DFT results

| Crystal | Symmetry | Case | Functional | Remark | Result |
|---|---|---|---|---|---|
| V3Fe3Co2 | P-4m2 | +0.5% biaxial strain in the (001) plane | DFT (PBEsol) | - | a-axis lattice constant 4.031 Å; unit-cell parameter c 5.612 Å; calculated density 7.980 g/cm³; mean NN distance 2.435 Å; smallest first-neighbour distance of iron 2.425 Å; first-shell Fe bond distance (max.) 2.467 Å |
| Ba2TiMoO6 | I4/mmm | on the lattice of Sr2TiMoO6 | DFT (PBEsol) | - | density of electronic states g(E) within roughly 0.2 eV on either side of the Fermi level 0.299 states/eV per atom |
| Sb2TiScO6 | Pmm2 | - | r2SCAN meta-GGA | - | magnetic moment per atom 0.1 Bohr magnetons per atom |
| HgV2P4O14 | P-1 | -2% biaxial strain in the (010) plane | AM05 | doubtful | strain energy Es 3.607 meV/atom; mean in-plane stress σ∥ (positive = tensile) -2.438 GPa |
| Sb2S3 | - | sheet, on the lattice of Sb2Se3 | DFT (PBE) | - | conduction band minimum below the vacuum level 4.7 eV |
| TaPbSe2 | P-6m2 | - | DFT (PBE) | - | ΔHf -0.7 eV/atom |
| Ag2CoSn | Fm-3m | - | SevenNet-0 (machine-learned potential) | - | ΔHf 0.3 eV/atom |
| K4CdP2 | R-3m | - | r2SCAN+SOC | - | mean atomic volume 36 Å³ per atom |
| C40 NbSi2 | - | - | DFT (PBEsol) | - | density of electronic states g(E) within roughly 0.2 eV on either side of the Fermi level 0.391 states/eV per atom |
| beta-Si3N4 | - | +6.75% shear strain between [0001] and [11-20] | DFT (PBE) | - | strain energy Es 15.04 meV/atom; shear stress σs 6.692 GPa |
| Tl3SbI6 | Fm-3m | at 6 GPa | DFT-LDA | - | theoretical energy gap 0.0 eV |
| ScB3P4 | Amm2 | on the lattice of AlB3P4 | r2SCAN meta-GGA | - | theoretical energy gap 0.0 eV |
| L12 Ag3Au | - | - | DFT-LDA | doubtful: it includes the strain energy of another functional's geometry | ΔHf 0.0 eV/atom |
| HfWFe2 | P4/mmm | - | DFT (PBEsol) | - | ΔHf -0.1 eV/atom |
| VNbCSi | R3m | - | SevenNet-l3i5 (machine-learned potential) | - | ΔHf -0.5 eV/atom |
| ZrGe2O6 | C222 | - | DFT-LDA | doubtful | hole eff. mass (directional harmonic avg.) 3.211 mₑ |